We ran r2SCAN+D3(BJ)-ATM on the Y₃Se₂(10-11) surface (#167) (8.5 Å thick) and found that its vacuum work function is 3.04 eV. When Pd₇In (#139) is calculated with vdW-DF-cx, the DOS within ~0.2 eV of EF is 1.265 states/eV per atom.